DFT results

With r²SCAN+rVV10, we obtain for rhombohedral Sr2RuGa (R3m) ((0001)-plane biaxial strain: +1.5%, cell clamped out of plane) an electronic density of states near the Fermi level (within about 0.2 eV) of 0.800 states/eV per atom, an average electron speed at the Fermi level of 3.834 10⁵ m/s, a strain-induced change in total energy of 5.267 meV per atom and a direction-averaged in-plane stress σ_ip (positive for tension) of 1.677 GPa.
Calculations on monoclinic Ta5Pt (C2/m) (+0.75% (100) biaxial strain) with AM05 yield an electronic density of states near the Fermi level (within about 0.2 eV) of 0.681 states/eV per atom.
Calculations on Ag3Al5 (P2/m) with DFT-PBEsol yield an electronic density of states near the Fermi level (within about 0.2 eV) of 0.309 states/eV per atom, a Voigt–Reuss–Hill shear modulus of 38.66 GPa, an isotropic Young's modulus in the Voigt–Reuss–Hill (VRH) scheme of 102.5 GPa, a VRH Poisson's ratio of 0.325, a speed of sound (longitudinal, polycrystalline) of 5.053 km s⁻¹ and a S-wave velocity of the polycrystalline material of 2.572 km s⁻¹.
Calculations on orthorhombic SrPdZn2In (Imm2) with DFT-PBEsol yield an electronic density of states near the Fermi level (within about 0.2 eV) of 0.532 states/eV per atom, a Voigt–Reuss–Hill shear modulus of 19.78 GPa, an isotropic Young's modulus in the Voigt–Reuss–Hill (VRH) scheme of 53.65 GPa, a Drude plasma energy ħω_p averaged over directions of 5.689 eV, an orientation-averaged ρλ product of 11.33 10⁻¹⁶ Ω m² and a VRH Poisson's ratio of 0.356.
Calculations on tetragonal CaRu2P2 (I4/mmm) (in the unit cell of YbRu2P2) with DFT (LDA) yield an electronic density of states near the Fermi level (within about 0.2 eV) of 0.281 states/eV per atom.
With DFT-HSE06, we obtain for orthorhombic Au3Cu5 (Cmmm) (+2.4% (001) biaxial strain) an electronic density of states near the Fermi level (within about 0.2 eV) of 0.194 states/eV per atom, a strain-induced change in total energy of 5.124 meV per atom and a direction-averaged in-plane stress σ_ip (positive for tension) of 2.607 GPa.
With DFT (LDA), we obtain for tetragonal Ni2CuIn (I4/mmm) an electronic density of states near the Fermi level (within about 0.2 eV) of 0.362 states/eV per atom and an average electron speed at the Fermi level of 6.686 10⁵ m/s.
Calculations on A15 Ta3Au (uniaxial [001] strain of +1%) with PBEsol+SOC yield an electronic density of states near the Fermi level (within about 0.2 eV) of 1.361 states/eV per atom.
Calculations on rhombohedral In4NPAs2 (R3m) (uniaxial [1-100] strain of -2%) with DFT-r2SCAN yield an electronic density of states near the Fermi level (within about 0.2 eV) of 0.077 states/eV per atom, a strain-induced change in total energy of 2.197 meV per atom and a uniaxial tensile stress (negative in compression) of -1.470 GPa.
Calculations on monoclinic Ti3CN2 (Cm) with DFT-r2SCAN yield an electronic density of states near the Fermi level (within about 0.2 eV) of 0.738 states/eV per atom, a Drude plasma energy ħω_p averaged over directions of 3.006 eV and an orientation-averaged ρλ product of 13.82 10⁻¹⁶ Ω m².
Calculations on ScW2Si2 (P4/mbm) with DFT-r2SCAN yield an electronic density of states near the Fermi level (within about 0.2 eV) of 0.546 states/eV per atom.
Calculations on rhombohedral Au2SnSb (R-3m) (+1.5% (11-20) biaxial strain) with DFT-PBEsol yield an electronic density of states near the Fermi level (within about 0.2 eV) of 0.463 states/eV per atom, an average electron speed at the Fermi level of 10.05 10⁵ m/s, a strain-induced change in total energy of 2.907 meV per atom and a direction-averaged in-plane stress σ_ip (positive for tension) of 1.264 GPa.